With r²SCAN-D4/SMD//B3LYP-D4, we obtain for the aqueous cleavage of the Si-N bond of SiH(OH)2-NHSiH3 (a cluster model of silicon nitride) by H2PO4⁻ (3 further explicit waters, etchant at 1 mol/L, associative path) (remark: this method missed its lab check; the change with temperature is unreliable; ωB97M-V's Si-N barriers are far below those from measured etch rates) a per-bond log10 TST rate (rate in s⁻¹) for 1 M etchant at T = 80 °C of 3.2 and a per-bond log10 TST rate (rate in s⁻¹) for 1 M etchant at T = 160 °C of 3.1.
Calculations on the aqueous cleavage of the Hf-O bond of Hf(OH)3-OAl(OH)2(H2O) (a cluster model of doped or mixed HfO2) by HF with H3O⁺ (3 further explicit waters, etchant at 1 mol/L, its parts already together, a path on which the metal first binds the new group) with PBE0-D3(BJ)/SMD//B3LYP-D4 (remark: this method missed its lab check; the change with temperature is unreliable; the metal has fewer neighbors than in many solids, so may react far more easily than its film; the metal may hold too few waters; ωB97M-V's barriers on metals are below measured ones; forms with a further bridge, which can be much lower, were left out) yield a log10(k_Eyring/s⁻¹) per bond at 80 °C with 1 mol/L pre-associated etchant of 5.6.
Calculations on the aqueous cleavage of the Si-Si bond of Si(SiH3)(OH)2-SiH3 (a cluster model of silicon) by HF (6 further explicit waters, etchant at 1 mol/L, associative path) with ωB97M-V/C-PCM//B3LYP-D4 (remark: this method missed its lab check; the change with temperature is unreliable; rough, as its top isn't a saddle) yield a per-bond log10 TST rate (rate in s⁻¹) for 1 M etchant at T = 80 °C of 0.6.
Calculations on rupture of the Ga–O linkage of Ga(OH)2(H2O)-OGa(OH)2(H2O) (a molecular model of Ga2O3) in water on attack by HO2⁻ (whose O–O linkage stays intact) (3 extra explicit H2O, [etchant] = 1 M, incoming ligand coordinates to the metal first) with r²SCAN-D4/SMD//B3LYP-D4 (remark: this method missed its lab check; the change with temperature is unreliable; the metal has fewer neighbors than in many solids, so may react far more easily than its film; the metal may hold too few waters; ωB97M-V's barriers on metals are below measured ones; forms with a further bridge, which can be much lower, were left out) yield a per-bond log10 TST rate (rate in s⁻¹) for 1 M etchant at T = 80 °C of 7.6.
Calculations on the cleavage of the Si–H bond in the silicon cluster model SiH(SiH3)2–H by HF in aqueous solution (with 4 extra explicit water molecules and 1 M etchant, via an associative route) with r²SCAN-D4/SMD//B3LYP-D4 (remark: this method missed its lab check; the change with temperature is unreliable) yield a per-bond log10 TST rate (rate in s⁻¹) for 1 M etchant at T = 80 °C of 0.2.
Calculations on F⁻ attack on Si(OH)2F-OH with Si–O bond breaking in aqueous medium (with 3 extra explicit water molecules and 1 M etchant, via an associative route) with DLPNO-CCSD(T)/CBS//B3LYP-D4 plus ωB97M-V/SMD solvation (remark: this method missed its lab check; the change with temperature is unreliable) yield a per-bond log10 TST rate (rate in s⁻¹) for 1 M etchant at T = 80 °C of -0.6.
With ωB97M-V/C-PCM//B3LYP-D4, we obtain for the cleavage of the Si–N bond by H3PO4 in water for the SiF3-N(CH3)SiH3 cluster model of SiCN (with 3 extra explicit water molecules and 1 M etchant, via an associative route) (remark: this method missed its lab check; the change with temperature is unreliable; rough, as its top isn't a saddle; ωB97M-V's Si-N barriers are far below those from measured etch rates) a per-bond log10 TST rate (rate in s⁻¹) for 1 M etchant at T = 80 °C of 5.4 and a per-bond log10 TST rate (rate in s⁻¹) for 1 M etchant at T = 160 °C of 5.1.
Calculations on the aqueous-phase hydrolysis of the Si-O linkage by H3O⁺ in the Si(OH)F2-OSiH3 cluster representing SiO2 (with 2 extra explicit water molecules and 1 M etchant, via an associative route) with r²SCAN-D4/SMD//B3LYP-D4 (remark: this method missed its lab check; the change with temperature is unreliable; probably too high, as the hydronium must stay beside the bond) yield a per-bond log10 TST rate (rate in s⁻¹) for 1 M etchant at T = 80 °C of 0.9 and a per-bond log10 TST rate (rate in s⁻¹) for 1 M etchant at T = 160 °C of 1.4.
With DLPNO-CCSD(T)/CBS//B3LYP-D4 plus ωB97M-V/SMD solvation, we obtain for the oxidative attack of H2O2 on the Ge–Si bond of the Ge(SiH3)(OH)2–SiH3 cluster model of SiGe in water (+1 explicit H2O, [etchant] = 1 M, multi-step oxidation mechanism) (remark: this method missed its lab check; the change with temperature is unreliable; ωB97M-V's barriers for Ge and SiGe are far above those from measured etch rates) a per-bond log10 TST rate (rate in s⁻¹) for 1 M etchant at T = 80 °C of -3.8.
With PBE0-D3(BJ)/SMD//B3LYP-D4, we obtain for Si–N bond cleavage in the silicon nitride cluster model SiF3-N(SiH3)2 by F⁻ with NH4⁺ in aqueous solution (3 extra explicit H2O, [preassociated etchant] = 1 M, associative mechanism) (remark: this method missed its lab check; the change with temperature is unreliable; ωB97M-V's Si-N barriers are far below those from measured etch rates) a log10(k_Eyring/s⁻¹) per bond at 80 °C with 1 mol/L pre-associated etchant of 6.9.
Calculations on water attack on cluster-modeled ZrO2 (Zr(OH)3-OZr(OH)3) with Zr-O bond rupture in aqueous solution (model with 6 extra explicit waters, bond hydrolysis in pure water) with ωB97M-V/C-PCM//B3LYP-D4 (remark: this method missed its lab check; the change with temperature is unreliable; the metal has fewer neighbors than in many solids, so may react far more easily than its film; the metal may hold too few waters; ωB97M-V's barriers on metals are below measured ones; forms with a further bridge, which can be much lower, were left out) yield a log10 of the Eyring rate constant per bond (s⁻¹) in pure water at 80 °C of 3.9 and a log10 of the Eyring rate constant per bond (s⁻¹) in pure water at 160 °C of 5.4.
Calculations on the cleavage of the Hf–O bond by HF in water for the Hf(OH)3-OHf(OH)3 cluster model of HfO2 (2 extra explicit H2O, [etchant] = 1 M, incoming ligand coordinates to the metal first) with LC-ωPBE-D3(BJ)/SMD//B3LYP-D4 (remark: this method missed its lab check; the change with temperature is unreliable; the metal has fewer neighbors than in many solids, so may react far more easily than its film; the metal may hold too few waters; ωB97M-V's barriers on metals are below measured ones; forms with a further bridge, which can be much lower, were left out) yield a per-bond log10 TST rate (rate in s⁻¹) for 1 M etchant at T = 80 °C of 5.2.
With ωB97M-V/C-PCM//B3LYP-D4, we obtain for the aqueous cleavage of the Si-H bond of Si-H at a corner of a ten-atom cage cut from silicon and capped with H, as on a (111) face (a cluster model of silicon) by NH2O⁻ (with 3 extra explicit water molecules and 1 M etchant, via an associative route) (remark: this method missed its lab check; the change with temperature is unreliable) a per-bond log10 TST rate (rate in s⁻¹) for 1 M etchant at T = 80 °C of -3.0.
With r²SCAN-D4/SMD//B3LYP-D4, we obtain for the cleavage of the Sc–N bond by H3PO4 in water for the Sc(OH)2(H2O)-NHSc(OH)2(H2O) cluster model of ScN (3 extra explicit H2O, [etchant] = 1 M, incoming ligand coordinates to the metal first) (remark: this method missed its lab check; the change with temperature is unreliable; the metal has fewer neighbors than in many solids, so may react far more easily than its film; the metal may hold too few waters; ωB97M-V's barriers on metals are below measured ones; forms with a further bridge, which can be much lower, were left out) a per-bond log10 TST rate (rate in s⁻¹) for 1 M etchant at T = 80 °C of 4.2 and a per-bond log10 TST rate (rate in s⁻¹) for 1 M etchant at T = 160 °C of 5.8.
Calculations on Si–F bond cleavage in Si(OH)3-F by OH⁻ in aqueous solution (with 4 extra explicit water molecules and 1 M etchant, via an associative route) with DLPNO-CCSD(T)/CBS//B3LYP-D4 plus ωB97M-V/SMD solvation (remark: this method missed its lab check; the change with temperature is unreliable) yield a per-bond log10 TST rate (rate in s⁻¹) for 1 M etchant at T = 80 °C of 5.7.
With DLPNO-CCSD(T)/CBS//B3LYP-D4 plus ωB97M-V/SMD solvation, we obtain for the aqueous cleavage of the Si-B bond of SiH2(OH)-BH3⁻ (a cluster model of boron-doped silicon) by water (helped by NH3) (3 additional explicit water molecules, 1 M etchant, direct pathway without adduct formation) (remark: this method missed its lab check; the change with temperature is unreliable) a per-bond log10 TST rate (rate in s⁻¹) for 1 M etchant at T = 80 °C of -11.2.